* gas-phase dissociative electron attachment e⁻ + Zn(dmae)2 → Zn(dmae)⁻ (rearranged) + dmae, dmae: 2-dimethylaminoethoxo: r²SCAN-D4//ωB97X-D3(BJ) (remark: not checked against measurements) thermochemical reaction threshold ΔE(0 K) 2.70 eV